DFT results

formula; symmetry; method; PDOS(EF) of scandium 3d orbitals per eV per atom of Sc; PDOS(EF) of cobalt 3d orbitals per eV per atom of Co; PDOS(EF) of copper 3d orbitals per eV per atom of Cu
Sc3CoCu; Fmmm; DFT-r2SCAN; 0.68; 0.29; 0.098